Calculated properties

With GGA-PBE, we obtain for the (110) face of AlRu2Ta in P4/mmm (4.4 Å thick film) a surface energy of 2.3 J m⁻².
With PBE+D3(BJ), we obtain for a two-dimensional structure of SnVSe4 in P2/m (number of layers: 1) a density of states within about 0.2 eV of the Fermi energy of 0.515 states/eV per atom, a spin polarization around the Fermi energy of 66.51 % and a maximum spin magnetic moment on a single atom of 1.097 μB.